According to HSE06, H3KV (Pm-3m, #221) has a magnetic moment of 0.00 μB/atom. At the r2SCAN level, Cr2Nb2O9Sr (Cmc2_1, #36) shows a magnetic moment of 0.43 μB/atom. At the HSE06 level, CuIn2O6Sn (P-6m2, #187) (at a pressure of 20 GPa) shows a magnetic moment of 0.11 μB/atom. According to TPSS, O6Pb2TaTi (P4/mmm, #123) (under uniaxial strain of +1% in the [100] direction, other dimensions fixed) (remark: doubtful) has a magnetic moment of 0.07 μB/atom. At the LDA level, FeMnNi6 (P4/mmm, #123) shows a magnetic moment of 1.17 μB/atom. According to LDA, MnI2 (P-3m1) (at 4 GPa) (remark: not the ground state) has a magnetic moment of 1.67 μB/atom. At the PBE+U level, K6O7V2 (P2_1/c, #14) shows a magnetic moment of 0.00 μB/atom. According to PBE, Cr3Te4 (C2/m) (spins alternating (010) planes) has a magnetic moment of 0.00 μB/atom. In experiments on Cr3Te4 (monoclinic, C2/m), the saturation moment per atom is 0.986 μB.